Ag2TaNbO6 [C2] by PBEsol => heat of formation -1.97 eV/atom
K2TeOF4 [Cmcm], P = 5 GPa by HSE06@PBE => theoretical E_g (direct) 6.473 eV
MoSTe, sheet, in-plane ε_xx = ε_yy = +2% by HSE06@PBE (remark: doubtful) => electron affinity χ 3.24 eV
ordered W0.25Mo0.75S2 [Pmm2], +2.4% biaxial (001) strain at constant perpendicular cell length by HSE06@PBE => theoretical band gap 1.40 eV
CuGa4 [Im-3m] by PET-OMat-S (machine-learned potential) => Poisson's ratio (Voigt–Reuss–Hill average) 0.351, polycrystalline longitudinal sound velocity 3.777 km s⁻¹, transverse wave speed c_T in a polycrystalline solid 1.811 km s⁻¹, Debye temperature from elastic wave velocities 227.7 K
ordered W0.5Mo0.5Te2, sheet, in-plane ε_xx = ε_yy = +2.4% by PBE => electron work function 4.56 eV
lutetium hexaboride (LuB6) [Pm-3m] by PBE => volume 9.7 Å³/atom
Cd3HgSTe3 [Imm2] by MACE-MPA-0 (machine-learned potential) => modulus of rigidity (Hill average) 12.81 GPa, E_VRH 34.39 GPa, highest Γ-point phonon frequency of the simulation cell 229.8 1/cm, energy relative to the R3m ordering 0.964 meV per atom, Poisson's ratio (Voigt–Reuss–Hill average) 0.342, polycrystalline longitudinal sound velocity 3.025 km s⁻¹
BaAg2SnS4 [I222], +1% biaxial (001) strain at constant perpendicular cell length by PBEsol (remark: doubtful: the gap is so narrow that the bands may be inverted) => hole effective mass m_h* harmonically averaged over directions 0.399 m₀
Hf2ZrSnO8 [Amm2] by SevenNet-0 (machine-learned potential) (remark: without LO-TO splitting) => highest optical phonon frequency at Γ 678 1/cm
Bi2Te2O, sheet by PBE+D3 (remark: doubtful) => IP 4.89 eV
Zn2Cd3Sn3O8 [P4mm], P = 1 GPa by PBE+D3(BJ) => volume 15.4 Å³/atom
CdZnW2O8 [P2] by PET-OMat-S (machine-learned potential) => volume 12.4 Å³/atom
ReMoO6, sheet by PBE => nearest-neighbor distance averaged over all atoms 1.811 Å, z_max − z_min of the atomic positions 6.318 Å, length of lattice vector a 3.760 Å, lattice parameter b 3.784 Å, average of the 5 shortest interatomic distances from the Re site 1.870 Å
Ta5NbN6 [Cm], at 5 GPa by r2SCAN => volume 11.3 Å³/atom
Fe2PtNi [Pmmm], +1.5% biaxial strain in the (010) plane by LDA => DOS within ~0.2 eV of E_F 0.685 states/eV per atom, mean Fermi speed 3.775 10⁵ m/s, spin polarization ratio near the Fermi energy -47.26 %, largest local magnetic moment (spin contribution) 2.646 μB
CaGe2O5 [P-1], +3% uniaxial strain along [010] by revPBE+D3(BJ) (remark: doubtful) => hole effective mass m_h* harmonically averaged over directions 2.992 m₀
RuCoSi4 [R-3m] by PBEsol => volume 13.6 Å³/atom
RuRhGa2 [Fm-3m] by MS2 => volume 13.4 Å³/atom
LuGaO3 [R3c] by PBE => C33 166.4 GPa, C44 58.93 GPa, Poisson's ratio (Voigt–Reuss–Hill average) 0.300, polycrystalline longitudinal sound velocity 5.208 km s⁻¹, transverse wave speed c_T in a polycrystalline solid 2.786 km s⁻¹, Debye temperature from elastic wave velocities 407.3 K
Ti4Ni4GeSi3 [Pm] by PBEsol => volume 13.0 Å³/atom
MnFeCoPd [P4mm] by r2SCAN (remark: doubtful: it includes the strain energy of another functional's geometry) => heat of formation -0.03 eV/atom
Bi4PO4Br [C2/m], in the unit cell of Bi4PO4I by HSE06 => theoretical band gap 0.91 eV
ordered Cr2S1.5Se1.5 [R3], +1.6% axial strain along [0001] at fixed cross-section by LAK => theoretical E_g (direct) 0.517 eV
orthorhombic tridymite (SiO2) [C2221], +1.5% uniaxial strain along [100], other dimensions held by PBE+D3(BJ) => ΔE vs. the undeformed cell 0.382 meV per atom, stress along the uniaxial loading direction (positive for tension) 0.963 GPa
ordered Sn0.125Ge0.125Si0.75 [P-42m], P = 2 GPa by LDA => lowest zone-centre optic mode frequency (negative when imaginary) 71.43 1/cm
lanthanum gadolinium oxide (LaGdO3) [P3m1] by PBEsol => hole effective mass m_h* harmonically averaged over directions 1.248 m₀, largest local magnetic moment (spin contribution) 6.779 μB
Pb2OSe [P-4m2] by rev-vdW-DF2 => mass density 8.835 g/cm3, nearest-neighbor distance averaged over all atoms 2.754 Å, length of lattice vector a 4.853 Å, unit cell dimension c 4.065 Å, average of the 4 shortest interatomic distances from the Se site 2.754 Å
ordered NiSe0.5Te0.5, sheet by r2SCAN => DOS within ~0.2 eV of E_F 1.280 states/eV per atom
PbMoCSn [P3m1] by PET-OMat-S (machine-learned potential) => lowest zone-centre optic mode frequency (negative when imaginary) 34.47 1/cm
RuNiSi [F-43m] by LDA => heat of formation 0.03 eV/atom
TaWSi4 [Cmmm], uniaxially strained by -2.25% along [001] by PBEsol => length of lattice vector a 4.571 Å, lattice parameter b 8.010 Å, unit cell dimension c 4.466 Å, mass density 9.692 g/cm3, nearest-neighbor distance averaged over all atoms 2.598 Å, shortest Si nearest-neighbour distance 2.595 Å